hybrid DFT (HSE06) run on CsTlPb2Cl6 [R3] finished: formation energy = -1.40 eV/atom
hybrid DFT (HSE06) run on MoCrNb [No. 74] finished: formation energy = 0.42 eV/atom
DFT (LDA) run on MgGeO₃ (magnesium metagermanate) [No. 12] (remark: doubtful: it includes the strain energy of another functional's geometry) finished: formation energy = -2.44 eV/atom; vs experiment: MgGeO3 (phase not stated): formation enthalpy = -1208.3 kJ/mol, or -2.5046 eV/atom (298 K)
PET-MAD-S 1.6 (machine-learned potential) run on InBN₂ [No. 115] finished: formation energy = -0.09 eV/atom
DFT (PBEsol) run on BeMgCsI₅ [No. 1] finished: formation energy = -1.17 eV/atom
DFT (LDA) run on MoNaCl₆ [No. 148] finished: formation energy = -1.26 eV/atom
hybrid DFT (HSE06) run on Mn₄CaSrGe₄ [No. 65] finished: formation energy = -0.41 eV/atom
DFT (PBEsol) run on RuW₂TiN₄ [No. 164] finished: formation energy = -0.59 eV/atom
SevenNet-0 (machine-learned potential) run on HgMn₃S₃Te [No. 25] (remark: not the ground state) finished: formation energy = -0.36 eV/atom
hybrid DFT (HSE06) run on Al₂In₃Hf₃ [No. 189] finished: formation energy = -0.26 eV/atom
DFT (LDA) run on ZnTi₂Ge₃ [No. 38] (remark: doubtful: it includes the strain energy of another functional's geometry) finished: formation energy = -0.48 eV/atom
DFT (LDA) run on AlGaO₃ [No. 148] finished: formation energy = -2.87 eV/atom
PET-OMat-S (machine-learned potential) run on Sn4PbGeSi2 [I-4] finished: formation energy = 0.15 eV/atom
RPA@r2SCAN run on Cu2NiGeS4 [I-4] finished: formation energy = -0.43 eV/atom
DFT (r2SCAN) run on Zn₂HgMgO₄ [No. 156] finished: formation energy = -1.55 eV/atom
HSE06+D3(BJ) run on SiGe₂P₃ [No. 2] finished: formation energy = -0.04 eV/atom
HSE06+D3(BJ) run on Ti₄HfS₄Se₆ [No. 156] finished: formation energy = -1.43 eV/atom
DFT (PBEsol) run on NbRuCo2 [P4/mmm] finished: formation energy = -0.17 eV/atom
TM run on Au5Ag [P-62m] (remark: doubtful: it includes the strain energy of another functional's geometry) finished: formation energy = -0.02 eV/atom
r2SCAN+rVV10 run on Sn₃O₄ (tritin tetroxide) [No. 14] finished: formation energy = -1.65 eV/atom
DFT (PBEsol) run on CdBaOPo [No. 186] finished: formation energy = -1.44 eV/atom
r2SCAN-L run on W2Cu [Fmmm] finished: formation energy = 0.28 eV/atom
r2SCAN+D3(BJ) run on Ba₂Se₅S [No. 5] (remark: doubtful: it includes the strain energy of another functional's geometry) finished: formation energy = -1.21 eV/atom
DFT (r2SCAN) run on HfYGe [No. 129] finished: formation energy = -0.76 eV/atom